First-principles data

Formula & Symmetry & Case & Functional & Remark & Result \\
\hline
Al3Ga3N4P2 & P3m1 & neutral antisite gallium on the phosphorus sublattice (site 1 of 2), 36 atoms per supercell & r2SCAN & - & avg. 1NN radial relaxation around the defect (+ outward, − inward) 0.029 angstrom; displacement d_max of the most displaced host atom 0.201 angstrom \\
NaO & Cmce & (110) surface, 4.3 Å film & PBEsol & - & CBM depth below vacuum 1.26 eV \\
As2Li9Sb & Immm & - & r2SCAN & - & mean high-frequency relative permittivity 7.928; polarization-averaged long-wavelength refractive index 2.816 \\
AgAuBaF12 & Pmm2 & - & r²SCAN+D3(BJ) & - & ΔHf -1.60 eV per atom \\
Ag3BiSe4 & Pmn21 & chlorine substituting for selenium (site 1 of 3), substitution level 1/16 & r2SCAN & - & a-axis length 8.451 angstrom; lattice parameter b 7.587 angstrom; lattice constant c 7.056 angstrom; mean distance between the dopant and its 4 nearest neighbours 2.797 angstrom; relative change in mean atomic volume -0.172 % \\
(100) Ni3W surface & I4/mmm & 3.5 Å slab & HSE06 & doubtful & work function 5.05 eV \\
Cs3I6La & P42/m & chlorine substituting for iodine (5-fold site), substitution level 1/24 & r2SCAN & - & substitution energy -0.83 eV \\
Ca4Ge3SiSr4 & I4mm & - & SevenNet-l3i5 (machine-learned potential) & - & Hill shear modulus 13.23 GPa; VRH Young's modulus 34.84 GPa; highest zone-center phonon frequency of the computed cell 227.3 cm-1; SrCaGe–SrCaSi mixing energy (P4/nmm endmembers as reference) 0.091 meV per atom; ν (Hill average) 0.317; polycrystalline longitudinal elastic wave velocity vl 3.886 km/s \\
La3Sn2Zn2 & Immm & neutral lanthanum monovacancy (7-fold site), 35 atoms per supercell & r²SCAN+D3(BJ) & - & electronic DOS in a window of about ±0.4 eV centered on the Fermi energy 0.718 states/eV per atom \\
InCuGa2O4 & P-1 & Br substituting for O (site 2 of 4), 1 in 16 & HSE12s & - & electronic DOS in a window of about ±0.4 eV centered on the Fermi energy 0.069 states/eV per atom \\
(110) Cu2NbZr3 surface & P4/mmm & 9.3 Å slab & HSE12s & - & computed energy gap 0.00 eV \\
Al2GaN7Sc4 & Cm & titanium substituting for scandium (site 3 of 4), substitution level 1/12 & r2SCAN & - & substitution energy 0.70 eV \\
As8VW & C2 & - & v2-sregTM & - & electronic DOS in a window of about ±0.4 eV centered on the Fermi energy 0.334 states/eV per atom \\
CuIn2S2Se2 & C2 & - & r²SCAN+D3(BJ)-ATM & - & electronic DOS in a window of about ±0.4 eV centered on the Fermi energy 0.664 states/eV per atom \\
Au3InAl & P21/m & (010) surface, 8.5 Å film & v2-sregTM & - & computed energy gap 0.00 eV \\
(10-10) AuSbSn2 surface & R-3m & 7.3 Å slab & OFR2 & doubtful: it includes the strain energy of another functional's geometry & γ_surf 0.48 J/m2 \\
WRu4 & I4/m & - & PBEsol+DMFT & - & largest lasting magnetic moment of any d shell in the paramagnetic regime 0.103 μB; highest instantaneous on-site magnetic moment of the d electrons 1.568 μB; quasiparticle mass enhancement 1.173 \\
Mn8N & Fm-3m & O substituting for N, 1 in 4 & HSE06 & - & net magnetic moment of the simulation cell (spin only) 114.7 μB; max. atomic spin moment ms 3.875 μB \\
N4Sc2SnZn & Pm & - & PBEsol & doubtful & static εr 13.8 \\
(311) CrMo surface & Fd-3m & 3.6 Å slab & HSE06 & doubtful & work function 4.23 eV \\
Au2Ga2Y & I4/mmm & neutral native gold interstitial, 25 atoms per supercell & PBEsol & - & electronic DOS in a window of about ±0.4 eV centered on the Fermi energy 0.379 states/eV per atom \\
S2Se4Sn2Ta & P3m1 & neutral antisite selenium on the sulfur sublattice (next to 3 Sn), 36-atom cell, chemical potentials of the pure elements & HSE06+D3(BJ) & doubtful: it includes the strain energy of another functional's geometry & E_f 0.22 eV \\
SrAg3Ga & I4mm & (100) surface, 4.7 Å film & MS-B86bl & doubtful: it includes the strain energy of another functional's geometry & γ_surf 0.67 J/m2 \\
Ge2S3SiSnTe5 & P1 & - & PBEsol & - & SnGe2SiTe8–SnGe2SiS8 mixing energy (P-4 endmembers as reference) 4.300 meV per atom \\
ζ-Fe2N-type tungsten hemicarbide & - & phosphorus substituting for carbon, substitution level 1/8 & HSE06 & - & electronic DOS in a window of about ±0.4 eV centered on the Fermi energy 0.402 states/eV per atom \\
(11-20) LaSSeTl surface & R3m & 10.7 Å slab & r2SCAN & - & VBM depth below vacuum 4.33 eV \\
BiSiTe3 & P-31m & - & LDA & - & effective mass of electrons 0.17 mₑ \\
N2TiZr2 & C2/m & neutral nitrogen monovacancy (next to 2 Ti and 4 Zr), 30 atoms per supercell & optPBE-vdW & - & electronic DOS in a window of about ±0.4 eV centered on the Fermi energy 0.511 states/eV per atom \\
LuPt2Si2 & P4/nmm & scandium substituting for lutetium, substitution level 1/8 & PBEsol & - & substitution energy 0.30 eV \\
Ta2Nb4As3P3 & Cm & V substituting for Nb (site 1 of 4), 1 in 12 & r2SCAN & - & electronic DOS in a window of about ±0.4 eV centered on the Fermi energy 0.241 states/eV per atom \\
Hf2S3Se & P21/m & 2D sheet, 3-layer slab & HSE06+D3 & - & cleavage energy Ecl 0.25 J/m2 \\
AgAs2AuCa2 & P-6m2 & - & MS0 & doubtful: it includes the strain energy of another functional's geometry & ΔHf -0.89 eV per atom \\